Calculated properties

Compound  Functional  Remark  Result  observed
film of hexagonal Sc5Si3(0001) on cubic LaSn3(111)  r2SCAN+rVV10  -  interfacial work of separation 1.81 J m⁻²; closest atomic contact across the interface 2.76 Å; ΔΦ (Sc5Si3 relative to LaSn3) -1.22 eV  -
film of cubic YP(100) on orthorhombic CuTe(001)  r2SCAN+rVV10  -  interfacial work of separation 0.494 J m⁻²; closest atomic contact across the interface 3.27 Å; ΔΦ (YP relative to CuTe) -0.646 eV  -
film of cubic ScPd3(100) on perovskite CaSnO3(010)  r2SCAN+rVV10  this method failed a lab check: work of separation  interfacial work of separation 3.11 J m⁻²  -
film of marcasite-type CuSe2(101) on cubic TiN(100)  r2SCAN+rVV10  -  interfacial work of separation 1.22 J m⁻²; closest atomic contact across the interface 2.67 Å; ΔΦ (CuSe2 relative to TiN) 2.33 eV  -
film of orthorhombic TiSi(001) on hexagonal Dy(0001), fit 4  r2SCAN+rVV10  -  interfacial work of separation 2.75 J m⁻²; closest atomic contact across the interface 2.75 Å; ΔΦ (TiSi relative to Dy) 0.647 eV  -
Fm-3m Rb2Se(111) on Pm-3m BaSnO3(100)  r2SCAN+rVV10  -  interfacial work of separation 0.743 J m⁻²; closest atomic contact across the interface 2.62 Å; interface dipole potential -1.74 eV  -
film of hexagonal Nb2AlC(0001) on rhombohedral Ge4As2Te7(0001)  r2SCAN+rVV10  this method failed a lab check: work of separation  interfacial work of separation 2.57 J m⁻²  -
Pm-3m NdB6(111) on P63/mmc Ti(0001)  r2SCAN+rVV10  -  interfacial work of separation 4.17 J m⁻²; closest atomic contact across the interface 2.39 Å; ΔΦ (NdB6 relative to Ti) -0.583 eV  -
film of tetragonal Ag4SiO4(110) on orthorhombic Ag2SiO3(010)  r2SCAN+rVV10  -  interfacial work of separation 1.22 J m⁻²; closest atomic contact across the interface 2.15 Å; interface dipole potential -1.21 eV  -
film of tetragonal PrOCl(001) on spinel ZnRh2O4(100)  r2SCAN+rVV10  -  interfacial work of separation 1.66 J m⁻²; closest atomic contact across the interface 2.35 Å; interface dipole potential 0.230 eV  -
F-43m CdSe(110) on Pm-3m BaSnO3(110), fit 2  r2SCAN+rVV10  -  interfacial work of separation 1.16 J m⁻²; closest atomic contact across the interface 2.31 Å; interface dipole potential 0.333 eV  -
film of monoclinic Ba2Bi2O5(100) on cubic NaCl(100)  r2SCAN+rVV10  -  interfacial work of separation 0.299 J m⁻²; closest atomic contact across the interface 2.33 Å; interface dipole potential 0.0223 eV  -
film of cubic Xe(110) on tetragonal Ba2ZnN2(110)  r2SCAN+rVV10  -  interfacial work of separation 0.153 J m⁻²; closest atomic contact across the interface 3.90 Å; interface dipole potential -0.146 eV  -
film of γ′-Cu3Al(021) on cubic TiN(100), fit 2  r2SCAN+rVV10  -  interfacial work of separation 1.61 J m⁻²; closest atomic contact across the interface 2.07 Å; ΔΦ (Cu3Al relative to TiN) 2.03 eV  -
R3m InSe(0001) on F-43m BeSe(111)A, fit 2  r2SCAN+rVV10  -  interfacial work of separation 0.245 J m⁻²; closest atomic contact across the interface 3.17 Å; interface dipole potential -0.0250 eV  -
film of cubic AcH2(111) on monoclinic Ba2Bi2O5(10-1)  r2SCAN+rVV10  this method failed a lab check: work of separation  interfacial work of separation 2.37 J m⁻²  -
film of bcc Li(100) on cubic LaCd(100)  r2SCAN+rVV10  -  interfacial work of separation 1.48 J m⁻²; closest atomic contact across the interface 2.63 Å; ΔΦ (Li relative to LaCd) -0.837 eV  -
Fm-3m TiC(100) on P-3m1 CaMg2As2(0001)  r2SCAN+rVV10  this method failed a lab check: work of separation  interfacial work of separation 1.17 J m⁻²  -
film of monoclinic HgCdO2(100) on orthorhombic SrGd2O4(001)  r2SCAN+rVV10  -  interfacial work of separation 1.19 J m⁻²; closest atomic contact across the interface 2.16 Å; interface dipole potential -0.0272 eV  -
film of rhombohedral AlF3(0001) on hexagonal MoTe2(0001)  r2SCAN+rVV10  -  interfacial work of separation 0.183 J m⁻²; closest atomic contact across the interface 3.19 Å; interface dipole potential 0.0761 eV  -
film of orthorhombic Cu3Sn(100) on hexagonal Mg(0001)  r2SCAN+rVV10  -  interfacial work of separation 1.63 J m⁻²; closest atomic contact across the interface 2.56 Å; ΔΦ (Cu3Sn relative to Mg) 0.902 eV  -
rock salt-structured MgO(001)–Sn(100) interface  r2SCAN+rVV10  this method failed a lab check: a work of adhesion's change between two substrates  interfacial work of separation 0.450 J m⁻²; work of adhesion Wad (at most 2γ_metal) 0.451 J m⁻²; contact angle (CA) 104 deg  Sn on MgO: work of adhesion = 0.084 J/m² (single crystal, (111) face, 873 K, liquid metal, from contact angle)
film of Heusler Co2FeSi(110) on fcc Al(110)  r2SCAN+rVV10  -  interfacial work of separation 3.25 J m⁻²; closest atomic contact across the interface 2.43 Å; ΔΦ (Co2FeSi relative to Al) 0.722 eV  -
B-type pentoxide-structured Ta2O5(111)–Pt(111) interface  r2SCAN+rVV10  this method failed a lab check: a work of adhesion's change between two substrates  interfacial work of separation 1.02 J m⁻²; work of adhesion Wad (at most 2γ_metal) 1.02 J m⁻²; contact angle (CA) 121 deg  -